First-principles data

When the neutral V_H defect in orthorhombic BaP2O4H4 (Ccce, orthorhombic) (44 atoms per supercell) is calculated with HSE06+D3(BJ), the theoretical widest gap near the Fermi level is 2.865 eV, the theoretical gap between filled and empty levels is 2.865 eV, the net spin moment of the cell is 1 μB and the largest spin moment on one atom is 0.111 μB.
We ran BEEF-vdW on the neutral V_Hg defect in tetragonal Tl2HgSiSe4 (I-42m, tetragonal) (32 atoms per supercell) and found that its theoretical widest gap near the Fermi level is 1.138 eV and its theoretical gap between filled and empty levels is 0.000 eV.